cubic ordered K₂Se₀.₂₅S₀.₇₅ (space group Pm-3m)
functional: DFT (PBE)
lowest optical phonon frequency at Γ (imaginary shown as negative): 64.65 cm^-1

trigonal AgCuCl₂ (silver copper chloride) (space group P3m1), under biaxial strain of +2.4% in the (0001) plane, other dimensions fixed
functional: PBE0
computed lowest direct band-gap energy E_dir: 2.770 eV